rev-vdW-DF2 gives CH3CH2CH3(ads) → CH3CHCH3(ads) + H(ads) on Al-terminated NiAl(100) (remark: not checked against measurements) a ΔE of reaction with adsorbates at infinite separation of -0.56 eV.

hybrid DFT (HSE06) gives a defect pair of a Mg-for-B substitution and a C-for-N substitution (Mg_B–C_N) in cubic BN (charge +1, spin 1/2, about C1 symmetry, nucleus: N with 4 B at 1.55 to 1.58 Å, 2.39 Å from the atom with the most spin) (remark: probably depends on the cell's size) an isotropic ¹⁴N hfcc of 4.39 MHz, a dipolar hyperfine coupling T of ¹⁴N (A∥ = A_iso + 2T) of 3.72 MHz, a ¹⁴N nuclear quadrupole coupling constant of 0.47 MHz, a η_EFG of 0.35, a spin density integrated over the atom's Voronoi cell of 0.058 electrons and a s contribution to the site's PAW-sphere spin magnetisation of 0.002 electrons.

binary-encounter-Bethe (BEB) theory on Hartree-Fock orbitals with an ωB97M-V threshold predicts that gaseous La(vinyl)3 (name: trivinyllanthanum) (remark: not checked against measurements) has a maximum total electron ionization cross section σ_max of 20.5 Å² and a peak position of the electron-impact ionization cross section of 69 eV.

harmonic transition-state theory on optB88-vdW//rev-vdW-DF2 gives *RuO4 → *RuO3 + *O on CO*-precovered Ru(10-15), 8.9 CO* nm⁻² (in-plane cell area 1.35 nm²) (remark: the same calculation in rev-vdW-DF2 missed its lab check on clean surfaces' barriers; the layer rearranges into a higher form than its reference, and a lower one may exist; the barrier may be too high, as the path starts above the reactants' lowest state; the search may have missed a lower arrangement of the layer; the saddle is mainly another motion than the bond's breaking; may be too fast, as any rise to the separated fragments isn't counted) a log10 of the forward rate constant in s⁻¹ at 200 °C of 7.1, a log10 of the forward rate constant in s⁻¹ at 300 °C of 8.1 and a log10 of the forward rate constant in s⁻¹ at 400 °C of 8.8.

DFT (r2SCAN) predicts that an In atom (bonded to 6 O; to 5 O without the defect; 2.66 Å from the defect) at interstitial H (charge +1; as a hydroxyl; nearest metals Zn at 2.3 Å, Zn at 2.5 Å, In at 2.7 Å, In at 2.7 Å and In at 2.7 Å) in indium zinc oxide (amorphous, 1 In per 2 Zn) (remark: such values missed their lab check, which had only other elements; a learned potential made the glass) has an indium-115 quadrupolar coupling C_Q of 286 MHz and a quadrupolar asymmetry of 0.61.

harmonic transition-state theory on optB88-vdW//rev-vdW-DF2 gives the reaction Rh(CH2CHCHCH2)(Cp)* → Rh(cyclo[CCHCHCHCH])(CH2CHCHCH2)* + H* on Rh(211) (remark: the same calculation in rev-vdW-DF2 missed its lab check on barriers; an adsorbate's ring lies on the surface, and has nearly left its metal) a log10 of the reverse rate coefficient in s⁻¹ per surface site at 300 °C, for unit coverages of the reacting species of 0.1.

DFT (PBEsol) gives TiAl3 [I4/mmm] (D022 structure, in shear on (010) along [100], other stresses relaxed) (remark: the same calculation in r2SCAN missed its lab check) a theoretical shear strength at the first true-stress peak of 20.9 GPa.

HSE06 ΔSCF on r2SCAN geometries gives the O atom (of those within 4 Å) whose 1s level changes most at an O vacancy (charge +2) in amorphous indium gallium zinc oxide with an atomic ratio of In:Ga:Zn = 1:3:2 (remark: not checked against measurements; a learned potential made the glass; without the cell's charged background, about 0.2 eV higher per unit of positive charge; some sites include a lasting rearrangement of the glass) an average O 1s binding energy shift of 33 sites with respect to the O average in the defect-free film of 0.37 eV, a lowest O 1s core-level shift among 33 sites, relative to the mean O 1s binding energy of the defect-free film of -0.68 eV, a maximum ΔEB(O 1s) over 33 sites, referenced to the mean for O in the defect-free film of 1.02 eV and a relative O 1s binding energy (O mean in the defect-free film set to zero), mean across the 5 sites with 1 In + 2 Ga coordination of 0.51 eV.

optB86b-vdW on r2SCAN geometries gives Re diffusion by exchange with a vacancy in TaN [P-62m, No. 189] (replacing tantalum, with a tantalum-site vacancy as its partner) (remark: not checked against measurements; activation energies built on it missed their lab check) a migration energy along [001] of 3.89 eV, an upper estimate of the hopping barrier for two-dimensional migration within the (001) plane of 5.34 eV, an upper-bound activation energy for migration in three dimensions of 5.78 eV and a highest transition-state energy among the impurity hops, referenced to the ground-state impurity–vacancy complex of 3.07 eV.

r2SCAN+rVV10 gives ZrO2:(Mg,Mo) in the polar Pca2₁ phase, on 6.25% and 6.25% of cation sites respectively (cell and ions relaxed to zero stress, single Zr28Mg2Mo2O64 SQS cell) a volume/cation of 33.59 Å³ and a mean displacement of the anions along the polar axis from the cubic fluorite positions of 0.272 Å.

DD-r2SCAN gives a La-site vacancy (V_La) in rhombohedral LaAlO3 [R-3c, No. 167] (net spin moment: 4 μB for charge +1, 3 μB for charge 0) (remark: the spin is unsure) a trap level Et − Ev (0/1+) of 0.73 eV and a trap depth Ec − Et (0/1+) of 5.51 eV.

PBE0-D3(BJ) on r2SCAN+rVV10 geometries gives the reaction P=O + H2 → P(H)-OH of one molecule with one P=O bond in P-doped silica glass (PSG, atomic P/Si = 1/8, Si32P4O74 supercell) (avg. over 3 typical bond sites) (remark: barely checked against measurements; the glass is a bond-switching model; probably about 0.2 eV too low, to judge by coupled cluster on molecules) a TS energy (relative to the isolated molecule and bare glass) of 2.16 eV and an activation barrier ΔE‡ referenced to the molecule's most stable precursor state at the bond of 2.30 eV.

ωB97M-V/SMD//B3LYP-D4 with 12 explicit outer waters predicts that the aqueous equilibrium [Mg(NO3)(H2O)5]⁺ ⇌ [Mg(NO3)(OH)(H2O)4] + H⁺ (ligand, in any protonation state: nitrate) (remark: this method missed its lab check; the method's mean absolute error on like measurements is 1.6 log units) has a dissociation constant (pKa, 25 °C) of 8.4 and a standard Gibbs free energy of reaction at 25 °C of 47.7 kJ mol⁻¹.

r2SCAN+rVV10 gives the band of the O-H stretch of hydrogen-bonded OH bonded to two Hf (2 modes per cell) at the reacting site before the step O-H* + Si(nPr)Cl3 → O-Si(nPr)Cl2* + HCl on HfO2(-111) (monoclinic, hydroxylated, terminal OH 2.3/nm², bridging OH 2.3/nm²) (in-plane cell area of 1.3 nm²) (remark: not checked against measurements) an IR band intensity per simulation cell (electric field along the surface normal) of 75 km/mol.

rev-vdW-DF2 gives the band of the O-H stretch of OH bonded to Si (one mode per cell) at the reacting site after the step O-H* + Hf(NMe2)4 → O-Hf(NMe2)3* + HNMe2 on Si0.5Ge0.5(100), with OH on each dimer's Si and H on its Ge, on alternate sides of the row (1.2 nm² cell) (remark: not checked against measurements; one random arrangement of the alloy; the product may have lower forms) an IR band intensity per simulation cell (electric field along the surface normal) of 5.7 km/mol.

RPBE gives a Ge dangling bond back-bonded to three Ge atoms near the Al2O3/Ge(001) interface (0.6 Å into the Ge from interface 2, the lower (001) face of Ge against Al2O3, total charge 0, reaction: among the atoms of Ge• + HCl, a step that breaks O-Al, Al-Cl, O-H and Al-Cl and forms Ge-Cl, Ge-H and Al-O) (remark: one path at one site in one model; not checked against measurements) an EIS relative to neutral DB + HCl(g) of -0.27 eV and an energy of the reaction-path end point relative to the neutral dangling bond and HCl at infinite separation of 1.69 eV.

DD-PBE0 on HSE06 geometries predicts that Ag on Ti's site in tetragonal SrTiO3 [I4/mcm] (charge -1, spin 1, about C1 symmetry, nucleus: Ti with 6 O at 1.88 to 2.04 Å, 3.94 Å from the atom with the most spin) (remark: not checked against measurements; some of the distortion may be the host's own) has an e²qQ/h of ⁴⁷Ti of -19.2 MHz.

DD-r2SCAN predicts that a defect pair of a Li interstitial and a Mg-for-Si substitution (Li_i–Mg_Si) in low quartz (SiO2) (net spin moment: 1 μB for charge 0, 0 μB for charge -1) (remark: such values missed their lab check) has a lattice relaxation energy in charge state 0, starting from the relaxed structure of charge state -1 of 1.53 eV, a Huang–Rhys factor in charge state 0, starting from the geometry of charge state -1 of 30, an effective vibrational quantum ħΩ at charge 0 along the generalized coordinate Q between charge states 0 and -1 of 45 meV, a lattice relaxation energy in charge state -1, starting from the relaxed structure of charge state 0 of 1.63 eV, a Huang–Rhys factor in charge state -1, starting from the geometry of charge state 0 of 28 and an effective vibrational quantum ħΩ at charge -1 along the generalized coordinate Q between charge states 0 and -1 of 52 meV.

DFT (r2SCAN) predicts that Ir on Ga's site in CuAu-ordered GaAlAs2 [P-4m2] (an ordered alloy) (remark: the spin is unsure) has a number of unpaired electrons in the +2 charge state of 0.0, a number of unpaired electrons in the +1 charge state of 1 and a m_loc(Ir), q = +1, PAW-sphere projection of 0.40 μB.

hybrid DFT (HSE06) gives a Rh-for-Al substitution (Rh_Al) in alpha-Al2O3 (charge +1, spin 1/2, about C1 symmetry, nucleus: O with 3 Al at 1.86 to 2.00 Å and 1 Rh at 1.95 Å, 1.95 Å from the atom with the most spin) a site-projected net spin of p character (PAW sphere) of 0.034 electrons.

RPBE gives Al3Sc [Pm-3m] (L12 structure, under a constant hydrostatic tension of 2 GPa, in tension along [100], other stresses relaxed, stress and strain counted from the hydrostatic state) a true stress at 1% elongation of 1.52 GPa, a true stress at 2.5% elongation of 3.62 GPa, a true stress at 5% elongation of 6.60 GPa, a true stress at 7.5% elongation of 8.88 GPa and a true stress at 10% elongation of 10.1 GPa.

r2SCAN+rVV10 gives a cubic AlN (110) slab model (rock salt, Fm-3m, 10 cation layers, no substrate) ((2×2) surface cell of 46 Å², 2 H2O adsorbed per side) (remark: not checked against measurements) an avg. cation Bader charge, cation layer no. 1 from surface, avg. of both faces of 2.42 e, an avg. cation Bader charge, cation layer no. 2 from surface, avg. of both faces of 2.47 e, an avg. cation Bader charge, cation layer no. 3 from surface, avg. of both faces of 2.47 e, an avg. cation Bader charge, cation layer no. 4 from surface, avg. of both faces of 2.47 e and an avg. cation Bader charge, cation layer no. 5 from surface, avg. of both faces of 2.47 e.

TASK on r2SCAN+rVV10 geometries predicts that 2H-MoS2 (P63/mmc) with Ti on 2% of the Mo sites (3.7×10²⁰ cm⁻³) (bulk layered crystal, periodic array of neutral dopants, at the undoped r2SCAN+rVV10 lattice, no spin-orbit coupling) (remark: not checked against measurements; its carriers just fill a band of the ordered array, and might be free in a random alloy) has a dopant-induced VB edge shift (host-core reference) of 0.112 eV, an unfolded spectral weight of the valence band maximum of 85 %, a titanium character of the valence band edge of 4.1 %, a CBM energy of the doped crystal relative to the pristine CBM, after alignment at the host cores of 0.025 eV, a spectral weight PKm(k) of the conduction band edge state of 97 % and a CBM weight on Ti of 0.2 %.

rev-vdW-DF2 gives the reaction SiIN(CH3)2* → SiN(CH3)2* + I* on Mo/Si-terminated tetragonal MoSi2(110) (remark: the saddle has no imaginary mode on a rigid slab) a Si-I separation at the saddle point for the dissociating bond of 3.19 Å, a net adsorbate charge at the transition state from Bader analysis of -0.33 e and a zero-point energy correction to the forward activation energy of -0.03 eV.